Computed values

When SrPd$_2$Au$_4$ (space group I4/mmm) is calculated with HSE12, the density of states within about 0.2 eV of the Fermi energy is 0.218 states/eV per atom.

When rhombohedral molybdenum diboride (at 2.5 GPa) is calculated with HSE12s, the density of states within about 0.2 eV of the Fermi energy is 0.254 states/eV per atom.

When Ta3Ge4Si2 (space group C222) is calculated with vdW-DF3-opt1, the density of states within about 0.2 eV of the Fermi energy is 0.351 states/eV per atom.

We ran GGA-PBEsol on Hf$_4$RhCd (space group P4/mmm) and found that its density of states within about 0.2 eV of the Fermi energy is 0.681 states/eV per atom, its modulus of rigidity (Hill average) is 51.75 GPa, its VRH-averaged elastic modulus E is 136.9 GPa, its second-order elastic constant C$_{11}$ is 203.8 GPa, its second-order elastic constant C$_{12}$ is 89.48 GPa and its second-order elastic constant C$_{13}$ is 112.9 GPa.

We ran vdW-DF-C09 on Sc$_3$Pt$_2$Zn (space group P4/mmm) (remark: doubtful) and found that its density of states within about 0.2 eV of the Fermi energy is 0.548 states/eV per atom.

When Sc3PtNi2 (space group P4/mmm) is calculated with GGA-PBEsol, the density of states within about 0.2 eV of the Fermi energy is 0.605 states/eV per atom, the free-carrier plasma energy averaged over all directions is 6.322 eV, the free-carrier plasma energy in the ab plane is 6.400 eV, the Drude plasma energy ħω_p along the c axis is 6.162 eV, the (ρλ)_avg over directions is 7.699 10⁻¹⁶ Ω m² and the basal-plane resistivity scaling figure of merit (ρ$_{0λ}$) is 7.473 10⁻¹⁶ Ω m².

We ran GGA-PBEsol on GaP$_3$ (space group R$\bar{3}$m) and found that its density of states within about 0.2 eV of the Fermi energy is 0.165 states/eV per atom.

When CsCl-type CoGa (+2.25% shear strain between [001] and [110]) is calculated with MS2, the density of states within about 0.2 eV of the Fermi energy is 0.570 states/eV per atom, the mean magnitude of the group velocity on the Fermi surface is 2.372 10⁵ m/s, the E(ε) − E(0) is 2.670 meV per atom and the τ is 3.177 GPa.

We ran r²SCAN on Ru$_2$PtNi (space group Cmmm) (+0.8% biaxial strain in the (100) plane) and found that its density of states within about 0.2 eV of the Fermi energy is 1.412 states/eV per atom, its mean magnitude of the group velocity on the Fermi surface is 3.740 10⁵ m/s, its free-carrier plasma energy averaged over all directions is 7.587 eV, its (ρλ)_avg over directions is 4.240 10⁻¹⁶ Ω m², its E(ε) − E(0) is 2.357 meV per atom and its direction-averaged in-plane stress σ$_{ip}$ (positive for tension) is 3.410 GPa.

When Pd$_3$In$_2$S$_2$ (space group R$\bar{3}$m) is calculated with LDA, the density of states within about 0.2 eV of the Fermi energy is 0.431 states/eV per atom.

When W$_3$Rh (space group Immm) (on the lattice of W3Ag) is calculated with r²SCAN, the density of states within about 0.2 eV of the Fermi energy is 0.916 states/eV per atom, the mean magnitude of the group velocity on the Fermi surface is 3.493 10⁵ m/s, the free-carrier plasma energy averaged over all directions is 5.020 eV and the (ρλ)_avg over directions is 8.665 10⁻¹⁶ Ω m².

When Ta8Cd (space group I4/mmm) is calculated with MS0, the density of states within about 0.2 eV of the Fermi energy is 0.867 states/eV per atom.

When ordered Hf$_{0.5}$Zr$_{0.5}$SeTe (space group P3m1) is calculated with r²SCAN+rVV10, the density of states within about 0.2 eV of the Fermi energy is 0.104 states/eV per atom.

We ran LDA on Al$_2$ScPd$_2$ (space group C2/m) and found that its density of states within about 0.2 eV of the Fermi energy is 0.395 states/eV per atom.

When MgRuSn (space group Pmmm) is calculated with SCAN, the density of states within about 0.2 eV of the Fermi energy is 0.425 states/eV per atom and the mean magnitude of the group velocity on the Fermi surface is 7.036 10⁵ m/s.

When Nb$_4$Au$_3$ (space group P6/mmm) (on the lattice of Nb4Cu3) is calculated with vdW-DF-cx (remark: doubtful), the density of states within about 0.2 eV of the Fermi energy is 0.757 states/eV per atom.